## 2H-MoTe2 (P63/mmc), +4.5% shear strain between [11-20] and [0001]
r2SCAN+rVV10 results
nearest-neighbor distance averaged over all atoms: 2.717 Å
d_min(Mo–first shell): 2.717 Å
maximum distance from Mo to its first-shell neighbors: 2.724 Å

## KNdO2 (R-3m), using the RbNdO2 cell parameters
GGA-PBEsol results
nearest-neighbor distance averaged over all atoms: 2.514 Å
average K-site bond length (6 nearest neighbors): 2.906 Å

## Sc2GeSe (P3m1), using the Sc2GeTe cell parameters
r²SCAN results
nearest-neighbor distance averaged over all atoms: 2.801 Å
average Se-site bond length (6 nearest neighbors): 2.933 Å

## Ta2NbVC3 (Cm), using the Ta2HfVC3 cell parameters
r²SCAN results
nearest-neighbor distance averaged over all atoms: 2.128 Å
average Nb-site bond length (4 nearest neighbors): 2.204 Å

## stannite Cu2ZnSiS4 (I-42m), +1.6% biaxial strain in the (110) plane, other dimensions held
r²SCAN results
nearest-neighbor distance averaged over all atoms: 2.226 Å
d_min(Zn–first shell): 2.370 Å
maximum distance from Zn to its first-shell neighbors: 2.389 Å

## Zr2IrRu3 (R-3m), using the Zr2IrCo3 cell parameters
r²SCAN results
nearest-neighbor distance averaged over all atoms: 2.596 Å
average Ru-site bond length (6 nearest neighbors): 2.463 Å

## Zr5Mn4Ru (P4/mmm), using the Nb5Mn4Ru cell parameters
GGA-PBEsol results
nearest-neighbor distance averaged over all atoms: 2.631 Å
average first-shell bond length around the Zr site: 2.740 Å

## rhombohedral Sb2Te3 (R-3m), +3.6% shear strain between [11-20] and [1-100]
HSE06+D3 results
nearest-neighbor distance averaged over all atoms: 2.998 Å
d_min(Te–first shell): 2.962 Å
maximum distance from Te to its first-shell neighbors: 3.154 Å

## Ru6Al4SiGe (C2/m), +1% [100] uniaxial strain, lateral dimensions fixed
r²SCAN results
nearest-neighbor distance averaged over all atoms: 2.547 Å
d_min(Si–first shell): 2.505 Å
maximum distance from Si to its first-shell neighbors: 2.591 Å

## Sr2VGeO6 (Fm-3m), +1.5% [001]/[110] shear strain
r²SCAN results
nearest-neighbor distance averaged over all atoms: 2.061 Å
d_min(O–first shell): 1.896 Å
maximum distance from O to its first-shell neighbors: 1.938 Å

## MgNb2O6 (P-31m), using the MgV2O6 cell parameters
HSE results
nearest-neighbor distance averaged over all atoms: 1.936 Å
average Nb-site bond length (6 nearest neighbors): 1.925 Å

## Tl2PdF3Br (Amm2), +6.75% [001]/[100] shear strain
HSE results
nearest-neighbor distance averaged over all atoms: 2.278 Å
d_min(Pd–first shell): 1.968 Å
maximum distance from Pd to its first-shell neighbors: 2.016 Å